CHNC(CH3)NC(ads) on Co(0001) by rev-vdW-DF2 (remark: some starts fell apart, so it may be short-lived) → shortest bond from adsorbate C to surface Co 1.88 Å, shortest bond from adsorbate N to surface Co 1.88 Å, longest C-N bond length within the adsorbate 1.36 Å, C-C bond length within the adsorbate 1.49 Å